Computed values

- Fe_3/ML-WS₂ (ML = monolayer), unreacted adsorbed state: rev-vdW-DF2 (remark: the same calculation in r2SCAN+rVV10 missed its lab check; rests on an intact structure that is metastable against reacting with the surface; the flat form isn't level) energy of the heaped or upright form less the flat-lying form 0.02 eV
- 4-atom Fe cluster on the bare NiAl(110) surface, unreacted adsorbed state: r²SCAN+rVV10 (remark: this method missed its lab check) energy of the heaped or upright form less the flat-lying form 0.53 eV